Computed values

[PBEsol] strontium calcium iron germanide SrCaFe4Ge4 in Cmmm (remark: without LO-TO splitting): top optical phonon = 296 cm-1
[HSE06] CrNi2Ag intermetallic in P4/mmm: lowest optical phonon at the zone centre (negative if imaginary) = 97.61 cm⁻¹
[HSE06] magnesium gallium sulfide MgGa2S4 in Cmcm: calculated band gap = 0.83 eV
[SevenNet-l3i5+D3(BJ) (machine-learned potential)] FeCuC5N6O in I4mm, +1.2% biaxial strain parallel to (001) (remark: doubtful: it relaxed to a cell whose proportions differ from the given one's by over 8%; without LO-TO splitting): top optical phonon = 2290 cm-1
[HSE06] GeSe in P3m1: calculated band gap = 0.52 eV; vs observed: GeSe (orthorhombic): band gap 1.2 eV (approximate value)
[SOGGA] KNa2Au3BiSb in R3m: shear modulus (Hill average) = 16.89 GPa, Young's modulus (Hill average) = 42.91 GPa, elastic constant C11 = 56.62 GPa, elastic constant C12 = 27.67 GPa, elastic constant C13 = 18.01 GPa, elastic constant C33 = 44.60 GPa
[HSE06] In3AlN3Sb in Pmm2: density of states within about 0.2 eV of the Fermi level = 0.102 states/eV per atom, shear modulus (Hill average) = 43.21 GPa, Young's modulus (Hill average) = 114.2 GPa, Poisson's ratio (Hill average) = 0.322, longitudinal speed of sound in a polycrystal = 5.136 km/s, transverse speed of sound in a polycrystal = 2.633 km/s
[r²SCAN] cobalt silicide CoSi in C2/m: density of states within about 0.2 eV of the Fermi level = 0.701 states/eV per atom, mean Fermi velocity = 3.719 10⁵ m/s, shear modulus (Hill average) = 49.42 GPa, Young's modulus (Hill average) = 137.1 GPa, Poisson's ratio (Hill average) = 0.386, longitudinal speed of sound in a polycrystal = 6.636 km/s